When FeIr₃ [Pmmm] is calculated with r²SCAN, the total magnetic moment per atom is 0.00 μB/atom.
We ran r²SCAN on Zr₂NiPt [Amm2] and found that its Zr–Ni nearest-neighbor distance is 2.71 Å and its Ni–Pt nearest-neighbor distance is 2.74 Å.
When Mg₃Pd₄Ga [I4/mmm] is calculated with r²SCAN, the unscreened intraband plasma energy is 6.90 eV, the smallest eigenvalue of the unscreened plasma frequency tensor is 6.51 eV, the lowest plasmon frequency is 15.49 eV, the plasmonic FOM (−Re ε/Im ε) at 633 nm is 1.3, the αs (opaque sample) is 26 % and the daylight transmittance of a 10 nm film is 49 %.
When CaYMn₄Ge₄ [P4/mmm] is calculated with r²SCAN, the electron occupation of the 4d subshell per yttrium atom is 2.1, the centre of gravity of the occupied Y 4d states with respect to the Fermi energy is -2.82 eV, the electron occupation of the 3d subshell per manganese atom is 5.6, the centre of gravity of the occupied Mn 3d states with respect to the Fermi energy is -3.14 eV, the electron occupation of the 4s subshell per germanium atom is 1.5 and the centre of gravity of the occupied Ge 4s states with respect to the Fermi energy is -9.20 eV.
We ran r²SCAN on Nb₂Ir₂GeSi [Pm] and found that its energy separation between the two highest valence bands is 0.00 eV.
When TiNiSi-type DyPdAl is calculated with r²SCAN, the absorptive part of the interband relative permittivity at 3 eV is 8.8 and the absorptive part of the interband relative permittivity at 5 eV is 7.7.
We ran r²SCAN on V₇Fe₆ [R3̄m] and found that its d(log moment)/d(log volume) is 2.65 and its B is 180 GPa.
When CaBi₂F₁₂ [P1̄] is calculated with r²SCAN+rVV10, the avg. Bader vol. (Ca) is 11.9 Å3, the avg. Bader vol. (Bi) is 11.7 Å3 and the avg. Bader vol. (F) is 15.4 Å3.
We ran r²SCAN on α-SrSiO3 [C2/c] and found that its electron occupation of the 3p subshell per silicon atom is 0.9, its occupied Si 3p band center relative to the valence band maximum is -3.73 eV, its electron occupation of the 2p subshell per oxygen atom is 5.2 and its occupied O 2p band center relative to the valence band maximum is -2.01 eV.
We ran r²SCAN on Rh3Ir2Pt [P4/mmm] and found that its interband ε2 averaged over 800–2500 nm is 80.
We ran r²SCAN on Pt₇Bi [Fm3̄m] and found that its intensity reflection coefficient at 450 nm is 58 %, its intensity reflection coefficient at 550 nm is 58 %, its intensity reflection coefficient at 633 nm is 60 % and its intensity reflection coefficient at 650 nm is 60 %.
We ran r²SCAN on Mg₂Ir₂In [P4/mbm] and found that its unscreened intraband plasma energy is 3.97 eV, its smallest eigenvalue of the unscreened plasma frequency tensor is 2.51 eV, its lowest plasmon frequency is 13.49 eV, its αs (opaque sample) is 47 %, its daylight transmittance of a 10 nm film is 25 % and its width of the photon-energy range with hyperbolic dispersion is 0.46 eV.
We ran r²SCAN on La₂ZnIn₃ [Fmmm] and found that its E_form is -0.61 eV/atom.
We ran r²SCAN on Ce₂Co₁₅Al₂ [R3̄m] and found that its total magnetic moment per atom is 1.14 μB/atom.
When ErPdP [Pnma] is calculated with r²SCAN, the absorptive part of the interband relative permittivity at 0.5 eV is 7.5, the absorptive part of the interband relative permittivity at 0.75 eV is 9.2, the absorptive part of the interband relative permittivity at 1 eV is 12, the absorptive part of the interband relative permittivity at 1.25 eV is 9.4, the absorptive part of the interband relative permittivity at 1.5 eV is 11 and the absorptive part of the interband relative permittivity at 2 eV is 16.
When Ca6GaGe2 [Immm] is calculated with r²SCAN, the DOS at EF is 0.50 per eV per atom.